Computed values

compound	system	method	remark	result
am-HfO2 with a surface OH concentration of 6.7 per nm²	C atom (in C8H24N4Ta; bonded to 3 H and N; one of 8 alike) of the adsorbed product of the step O-H* + Ta(NMe2)5 → O-Ta(NMe2)4* + HNMe2, coverage 0.84 × 10¹⁴ cm⁻²	r2SCAN+rVV10	one small patch, and a learned potential made the glass; the product may have lower forms	minimum C–H bond length 1.09 Å; d_max(C–H) 1.10 Å; C–N bond length 1.45 Å; z − z(top heavy atom of the adsorbate-free surface) 3.6 Å
hydroxylated m-ZrO2(001) at a bridging OH coverage of 7.5 nm⁻²	C atom (in C6H17HfN2O; bonded to 2 H, N and C; one of 2 alike) of the adsorbed product of the step O-Hf(NEtMe)3* + H2O → O-Hf(NEtMe)2(OH)* + HNEtMe (earlier: Hf(NEtMe)4 binds at O-H and loses NEtMe as HNEtMe), coverage 0.93 × 10¹⁴ cm⁻²	r2SCAN ΔSCF on r2SCAN+rVV10 geometries	not checked against measurements; the product may have lower forms	C 1s BE shift from C with 2 H, N and C as bonded neighbors in TEMAH vapor -0.60 eV; C 1s ΔBE (initial state) relative to C bonded to N, C and 2 H in gaseous tetrakis(ethylmethylamino)hafnium 0.31 eV; final-state (screening) contribution to the C 1s core-level shift relative to C bonded to 2 H, N and C in gaseous Hf(NEtMe)4 -0.91 eV